Computed values

transition-state theory on r2SCAN+rVV10 run on clean Ru(0001), reaction MoO2Cl2 → MoO2Cl* + Cl* at a full inhibitor layer of butanal (bound by butanal → C4H7O* + ½ H2; 3.8 per nm²), at a gas pressure of 10 Pa, in a 1.57 nm² simulation cell (remark: not checked against measurements; from a constrained structure, not a true saddle; no saddle was found; the product can fall back, so it assumes a further step that takes 1 s; with estimated vibrations) finished: base-10 logarithm of the per-site net rate in s⁻¹ at 250 °C, assuming no competing reactions = -0.6, base-10 logarithm of the per-site net rate in s⁻¹ at 400 °C, assuming no competing reactions = -3.2, base-10 logarithm of the per-site net rate in s⁻¹ at 550 °C, assuming no competing reactions = -5.0
transition-state theory on optB88-vdW//r2SCAN+rVV10 run on clean TiN(100), reaction [C6H6N]* + Mo(cht)(CO)3 → [C6H6N]Mo(cht)(CO)2* + CO (Mo(cht)(CO)3 = tricarbonyl(cycloheptatriene)molybdenum) at a full inhibitor layer of aniline (bound by aniline → C6H6N* + ½ H2; 4.5 per nm²), at a gas pressure of 10 Pa, in a 1.78 nm² simulation cell (remark: not checked against measurements; from a constrained structure, not a true saddle; the final products' energy is unknown; with estimated vibrations) finished: base-10 logarithm of the per-site net rate in s⁻¹ at 150 °C, assuming no competing reactions = -58.4, base-10 logarithm of the per-site net rate in s⁻¹ at 250 °C, assuming no competing reactions = -47.9, base-10 logarithm of the per-site net rate in s⁻¹ at 350 °C, assuming no competing reactions = -40.7
transition-state theory on r2SCAN+rVV10 run on bare Cu(111), reaction Ru(chd)(CO)3 → Ru(CO)3* + chd* (Ru(chd)(CO)3 = tricarbonyl(1,3-cyclohexadiene)ruthenium) at a full inhibitor layer of butanethiol (bound by BuSH → C4H9S* + ½ H2; 6.1 per nm²), 1.48 nm² cell, gas at 10 Pa (remark: not checked against measurements; a surface atom is drawn up, over an unknown barrier; from a constrained structure, not a true saddle; its electronic state is in doubt; the final products' energy is unknown; the top may be a constrained point on the way into the layer; with estimated vibrations) finished: base-10 logarithm of the per-site net rate in s⁻¹ at 150 °C, assuming no competing reactions = -44.0, base-10 logarithm of the per-site net rate in s⁻¹ at 250 °C, assuming no competing reactions = -35.9, base-10 logarithm of the per-site net rate in s⁻¹ at 350 °C, assuming no competing reactions = -30.4
transition-state theory on r2SCAN+rVV10 run on amorphous SiO2 with 4.1 OH per nm², reaction [C6H5O]* + MoCl5 → Cl* + [C6H5O]MoCl4 at a full inhibitor layer of phenol (bound by phenol + OH* → C6H5O* + H2O; 4.1 per nm²), less one molecule per cell,, 1.45 nm² cell, gas at 10 Pa (remark: not checked against measurements; an unconfirmed saddle; one patch of a glass that a learned potential made; the slab has a lower form; with estimated vibrations) finished: base-10 logarithm of the per-site net rate in s⁻¹ at 250 °C, assuming no competing reactions = -9.4, base-10 logarithm of the per-site net rate in s⁻¹ at 400 °C, assuming no competing reactions = -7.6, base-10 logarithm of the per-site net rate in s⁻¹ at 550 °C, assuming no competing reactions = -6.5
transition-state theory on r2SCAN+rVV10 run on clean W(110), reaction HfCl4 → HfCl3* + Cl* at a full inhibitor layer of (dimethylamino)dimethyl(3,3,3-trifluoropropyl)silane (bound by SiMe2(C2H4CF3)(NMe2) → SiC6H13NF3* + CH3*; 1.3 per nm²), at a gas pressure of 10 Pa, in a 1.48 nm² simulation cell (remark: not checked against measurements; the inhibitors move aside, over an unknown barrier; the product can fall back, so it assumes a further step that takes 1 s; with estimated vibrations) finished: base-10 logarithm of the per-site net rate in s⁻¹ at 150 °C, assuming no competing reactions = 0.5, base-10 logarithm of the per-site net rate in s⁻¹ at 250 °C, assuming no competing reactions = 0.5, base-10 logarithm of the per-site net rate in s⁻¹ at 350 °C, assuming no competing reactions = 0.4
transition-state theory on rev-vdW-DF2//r2SCAN+rVV10 run on HfO2 (amorphous, bare surface), reaction Ru(tmm)(CO)3 → Ru(tmm)(CO)2* + CO (Ru(tmm)(CO)3 = tricarbonyl(trimethylenemethane)ruthenium) at a full inhibitor layer of (dimethylamino)trimethylsilane (bound by SiMe3(NMe2) → SiC3H9* + C2H6N*; 0.8 per nm²), at a gas pressure of 10 Pa, in a 1.19 nm² simulation cell (remark: not checked against measurements; one patch of a glass that a learned potential made; with estimated vibrations) finished: base-10 logarithm of the per-site net rate in s⁻¹ at 150 °C, assuming no competing reactions = -11.9, base-10 logarithm of the per-site net rate in s⁻¹ at 250 °C, assuming no competing reactions = -9.8, base-10 logarithm of the per-site net rate in s⁻¹ at 350 °C, assuming no competing reactions = -8.3
transition-state theory on optB88-vdW//r2SCAN+rVV10 run on a-Al2O3 (7.2 OH/nm²), reaction O-H* + SiH2Cl2 → O-SiH2Cl* + HCl, at a gas pressure of 10 Pa, in a 1.11 nm² simulation cell (remark: r2SCAN+rVV10 missed its lab check on sticking probabilities; a lower path may exist; an adduct forms first, over the path's highest saddle; includes a surface proton's move; one patch of a glass that a learned potential made; other bonds change too; the saddle covers only part of the step; the slab has a lower form) finished: base-10 logarithm of the per-site net rate in s⁻¹ at 150 °C, assuming no competing reactions = 3.9, base-10 logarithm of the per-site net rate in s⁻¹ at 250 °C, assuming no competing reactions = 3.2, base-10 logarithm of the per-site net rate in s⁻¹ at 350 °C, assuming no competing reactions = 2.6, base-10 logarithm of the per-site net rate in s⁻¹ at 450 °C, assuming no competing reactions = 2.2
transition-state theory on optB88-vdW//r2SCAN+rVV10 run on amorphous Si3N4 surface with 4.3 NH2 nm⁻² and 4.3 NH nm⁻², reaction [C9H21NO3Si]H* + Hf(NMe2)4 → [C9H21NO3Si]Hf(NMe2)3* + HNMe2 (Hf(NMe2)4 = tetrakis(dimethylamido)hafnium) at a full inhibitor layer of (3-aminopropyl)triethoxysilane (bound by APTES → SiC9H22NO3* + H*; 1.7 per nm²), at a gas pressure of 10 Pa, in a 1.16 nm² simulation cell (remark: not checked against measurements; an unconfirmed saddle; its edge-sharing tetrahedra may be unusually reactive; one patch of a glass that a learned potential made; the reference layer relaxed to a lower form; the separated products may be too high; the slab has a lower form; with estimated vibrations) finished: base-10 logarithm of the per-site net rate in s⁻¹ at 150 °C, assuming no competing reactions = -4.3, base-10 logarithm of the per-site net rate in s⁻¹ at 250 °C, assuming no competing reactions = -5.0, base-10 logarithm of the per-site net rate in s⁻¹ at 350 °C, assuming no competing reactions = -5.5
transition-state theory on r2SCAN+rVV10 run on AlN(0001), with NH2 on three in four of the top Al atoms and NH3 on the rest, carrying the product of N-H* + Ru(acac)3 → N-Ru(acac)2* + Hacac, reaction Ru(acac)2* + H2 → RuH(acac)* + Hacac, at a gas pressure of 10 Pa, in a 1.00 nm² simulation cell (remark: not checked against measurements; a lower path may exist; the polar slab has an unscreened field; the precursor's own reaction is doubtful) finished: base-10 logarithm of the per-site net rate in s⁻¹ at 150 °C, assuming no competing reactions = -9.1, base-10 logarithm of the per-site net rate in s⁻¹ at 250 °C, assuming no competing reactions = -6.9, base-10 logarithm of the per-site net rate in s⁻¹ at 350 °C, assuming no competing reactions = -5.4, base-10 logarithm of the per-site net rate in s⁻¹ at 450 °C, assuming no competing reactions = -4.4
transition-state theory on HSE06-D3(BJ)//r2SCAN+rVV10 run on amorphous MoO3 with 4.1 OH per nm² (a model of molybdenum's native oxide), carrying the product of O-H* + Ru(C6H6)(chd) → O-Ru(C6H6)(chd·H)*, reaction Ru(C6H6)(chd·H)* + H2 → Ru(chd·H)(H2)* + C6H6, at a gas pressure of 10 Pa, in a 1.46 nm² simulation cell (remark: not checked against measurements; a lower path may exist; from a constrained structure, not a true saddle; its electronic state is in doubt; one patch of a glass that a learned potential made; the precursor's own reaction is doubtful; with estimated vibrations) finished: base-10 logarithm of the per-site net rate in s⁻¹ at 150 °C, assuming no competing reactions = -16.5, base-10 logarithm of the per-site net rate in s⁻¹ at 250 °C, assuming no competing reactions = -12.8, base-10 logarithm of the per-site net rate in s⁻¹ at 350 °C, assuming no competing reactions = -10.3, base-10 logarithm of the per-site net rate in s⁻¹ at 450 °C, assuming no competing reactions = -8.5
transition-state theory on rev-vdW-DF2//r2SCAN+rVV10 run on native cobalt oxide, modelled as wurtzite CoO(0001) with 5.7 bridging OH/nm², reaction [C6H6N]* + Ru(tmm)(CO)3 → [C6H6N]Ru(tmm)(CO)2* + CO (Ru(tmm)(CO)3 = tricarbonyl(trimethylenemethane)ruthenium) at a full inhibitor layer of aniline (bound by aniline + OH* → C6H6N* + H2O; 3.6 per nm²), at a gas pressure of 10 Pa, in a 1.40 nm² simulation cell (remark: not checked against measurements; from a constrained structure, not a true saddle; the final products' energy is unknown; this method nearly closes the oxide's gap; with estimated vibrations) finished: base-10 logarithm of the per-site net rate in s⁻¹ at 150 °C, assuming no competing reactions = -46.1, base-10 logarithm of the per-site net rate in s⁻¹ at 250 °C, assuming no competing reactions = -37.4, base-10 logarithm of the per-site net rate in s⁻¹ at 350 °C, assuming no competing reactions = -31.5
transition-state theory on ωB97M-V//r2SCAN+rVV10 run on Si0.5Ge0.5(100)-(2×1), with one H on each dimer atom, reaction Si-H* + HfCp(NMe2)3 → Si-Hf(C5H5)(NMe2)2* + HNMe2 (HfCp(NMe2)3 = (cyclopentadienyl)tris(dimethylamido)hafnium), 1.22 nm² cell, gas at 10 Pa (remark: r2SCAN+rVV10 missed its lab check on sticking probabilities; one random arrangement of the alloy; with estimated vibrations) finished: base-10 logarithm of the per-site net rate in s⁻¹ at 150 °C, assuming no competing reactions = -3.0, base-10 logarithm of the per-site net rate in s⁻¹ at 250 °C, assuming no competing reactions = -2.9, base-10 logarithm of the per-site net rate in s⁻¹ at 350 °C, assuming no competing reactions = -2.8, base-10 logarithm of the per-site net rate in s⁻¹ at 450 °C, assuming no competing reactions = -2.7